{"compound": "amorphous phase of InGaZnO₄ (3 K/ps quench)", "system": "O atom (bonded to 1 Ga and 2 Zn; 2.00 Å from the defect) at interstitial H (charge +1; as a hydroxyl; nearest metals Zn at 2.4 Å, In at 2.6 Å, In at 2.7 Å, Zn at 2.9 Å and Zn at 3.0 Å)", "method": "DFT-r2SCAN", "remark": "such values missed their lab check; a learned potential made the glass", "quadrupole coupling C_Q of ¹⁷O [MHz]": 4.44, "field-gradient asymmetry η": 0.38}